[DFT-LDA] RbKTl2S2 in Pm: alloy formation enthalpy from the P3m1 parent compounds RbTlS and KTlS = 0.716 meV atom⁻¹